DFT results

| compound | space group | system | theory | result |
|---|---|---|---|---|
| WNi2 | Immm | - | WC | density of states within about 0.2 eV of the Fermi level 0.608 states/eV per atom; mean Fermi velocity 4.121 10⁵ m/s |
| MgGa4O7 | C2/c | at 3 GPa | DFT (PBEsol) | calculated smallest direct gap 2.734 eV |
| InGaS2Se | Cm | +2.25% biaxial strain in the (001) plane | DFT (r2SCAN) | energy relative to the unstrained cell 4.900 meV/atom; mean in-plane stress, positive in tension 1.345 GPa |
| Fe4HfSi3 | P4/mmm | ε_biax = -3% in the (001) plane | DFT (r2SCAN) | volume 11.0 Å³ per atom |
| CH3Cl | Cmc21 | at 3 GPa | r²SCAN+D3(BJ) | lowest optical phonon at the zone centre (negative if imaginary) 110.5 cm⁻¹ |
| Sc2B3N5 | I-4m2 | at 2 GPa | DFT (r2SCAN) | lowest optical phonon at the zone centre (negative if imaginary) -162.1 cm⁻¹ |
| CaRuO4 | I41/a | biaxially strained by +1% in the (001) plane, cell otherwise fixed | DFT (r2SCAN) | calculated smallest direct gap 0.895 eV |
| TaAlB4 | P6/mmm | - | rev-vdW-DF2 | density of states within about 0.2 eV of the Fermi level 0.130 states/eV per atom |